Computed values

DFT-r2SCAN predicts that a Ga atom (bonded to 4 O at 1.83 to 1.92 Å) in InGaZnO<sub>4</sub> (amorphous, low density, 5.24 g/cm³) (defect-free, quenched sample 6) (remark: such values missed their lab check; a learned potential made the glass; the sign means little, as η is near 1) has a ⁷¹Ga quadrupolar coupling constant C_Q of 13.2 MHz and a quadrupole asymmetry parameter η of 0.93.